Simulation summary

With r2SCAN, we obtain for O on N's site in beta-Si3N4 (P63/m) (charge +1, on the N site with 3 Si at 1.73 Å) (remark: such values missed their lab check) an initial-state E_B(defective) − E_B(pristine) for N 1s, averaged over 9 atoms 2.8 Å from the defect center of 0.73 eV and an initial-state E_B(defective) − E_B(pristine) for N 1s, averaged over 2 atoms 2.9 Å from the defect center of 0.55 eV.
Calculations on the H_i-H_i complex in wurtzite GaN (P63mc) (charge state 0) with r2SCAN (remark: such values missed their lab check) yield an initial-state E_B(defective) − E_B(pristine) for N 1s, averaged over 3 atoms 2.2 Å from the defect center of -0.01 eV and an initial-state E_B(defective) − E_B(pristine) for N 1s, averaged over 3 atoms 2.4 Å from the defect center of -0.07 eV.